DFT results

| formula | space group | case | theory | remark | A(¹¹B) principal value (smallest in magnitude) [MHz] | middle ¹¹B hyperfine tensor eigenvalue (ordered by magnitude) [MHz] | principal ¹¹B hyperfine coupling constant with the largest absolute value [MHz] | core spin-polarisation contribution to the ¹¹B Fermi contact term [MHz] |
|---|---|---|---|---|---|---|---|---|
| h-BN | P63/mmc | Mg on B's site next to a vacancy of N, at the measured lattice, charge +1, spin 1/2, about Cs symmetry, nucleus: B with 3 N at 1.42 to 1.44 Å, 1.42 Å from the atom with the most spin, mean of 2 alike | hybrid DFT (HSE06) | in a test radical the isotropic part was over 25% off the all-electron value | -6.34 | -12.7 | -15.0 | 0.67 |